Simulation summary

nitrogen in fcc copper at the (111)/(-1-15)[1-10] asymmetric tilt boundary (Σ = 9), one solute atom per 1.00 nm² by DFT (r2SCAN) (remark: this method missed its lab check) → impurity segregation energy at the preferred site with respect to an interstitial position in bulk Cu (negative = exothermic) -0.51 eV